crystal & system & theory & remark & binding energy E_b of the bromine 3d5/2 level with respect to the vacuum level of the surface without adsorbates (calibrated to one measured line) [eV] \\
\hline
bare monoclinic ZrO2(-111) & Br atom (bonded to 2 Zr of the surface) of reacted SiBr4 (split into Br3Si (on O and Zr) and Br (on Zr)), coverage 0.75 per nm² & HSE06 ΔSCF on r²SCAN+rVV10 geometries & its lab check passed, but had no case like this; other products may be lower & 73.42 \\
bare (10-10) face of beta-Si₃N₄ & Br atom (bonded to Si of the surface) of reacted HBr (split into Br (on Si) and H (on N)), coverage 0.76 × 10¹⁴ cm⁻² & r²SCAN ΔSCF on r²SCAN+rVV10 geometries & its lab check passed, but had no case like this; other products may be lower & 75.53 \\
hydroxylated α-cristobalite SiO₂(101) (single silanols, 4.9 OH/nm²) & Br atom (in BBr2; bonded to B; one of 2 alike) of the adsorbed product of the step O-H* + BBr3 → O-BBr2* + HBr, coverage 0.61 × 10¹⁴ cm⁻² & r²SCAN ΔSCF on r²SCAN+rVV10 geometries & its lab check passed, but had no case like this; the product may have lower forms & 75.85 \\
Si(100)-(2×1) with the dangling bond of every dimer atom saturated by one Br & surface Br atom (bonded to Mo of the adsorbate; 2.5 Å above the adsorbate-free surface's top heavy atom) beside reacted MoO2Cl2 (turned into BrCl2MoO2 (with Br from the slab, on Si)), coverage 0.85 × 10¹⁴ cm⁻² & r²SCAN ΔSCF on r²SCAN+rVV10 geometries & its lab check passed, but had no case like this; other products may be lower; less sure, as electrons probably drifted into a level that the hole pulls down & 74.17 \\